DFT results

monoclinic-phase HfO₂(001) capacitor with Ti₃AlC(001) electrodes, Hf atom (bonded to 7 O at 2.02 to 2.32 Å; bonded to the added O; 3.0 Å into the monoclinic HfO2(001) from the electrode's outer plane) at interstitial O (1.9 Å into the monoclinic HfO2(001) from the electrode's outer plane) in a stack; r2SCAN ΔSCF (remark: atoms' shifts narrowly missed their lab check; one small model of the interface; the stack's own moments are left out; without the defect, a final state screened by an electron from the metal, up to 1 eV under the poorly screened one; a final state screened by an electron from the metal, up to 1 eV under the poorly screened one; the frozen core made Hf's shifts 21% too large in test molecules); E_B(Hf 4f, with defect) − E_B(Hf 4f, same atom without defect): 0.18 eV
monoclinic HfO2 in P21/c, Ca on Hf's site next to S on O's site, charge -2, on the O site with 3 Hf at 2.04 to 2.14 Å, atom: Hf with 6 O at 2.06 to 2.22 Å and 1 S at 2.40 Å, 2.4 Å from the defect; r2SCAN ΔSCF (remark: such values missed their lab check, which had only other elements; the frozen core may make Hf's shifts 10 to 20% too large); Hf 4f XPS chemical shift relative to the defect-free host: -0.68 eV; initial-state term of ΔE_B(Hf 4f) (defective minus perfect crystal): -0.49 eV; final-state relaxation contribution to the Hf 4f BE shift from the perfect-lattice value: -0.19 eV